Computed values

- cubic CoO6Pb2U (space group No. 225): PBEsol+U (remark: doubtful) theoretical bandgap energy 0.00 eV
- tetragonal AsF2OSbSr2Ti2 (space group No. 107), (100)-oriented surface, 4.0 Å film: HISS+SOC theoretical bandgap energy 0.75 eV
- Cs5CuAs2 (space group R-3m): HSE12s theoretical bandgap energy 1.42 eV
- monoclinic ordered GeSe0.25S0.75 (space group No. 8): HSE06 theoretical bandgap energy 0.95 eV